Computed values

According to PET-OMat-S (machine-learned potential), monoclinic Mg2Zn2SeS3 [C2] has an energy of mixing from MgZnSe2 and MgZnS2 in the I-42d structure of 4.814 meV/atom.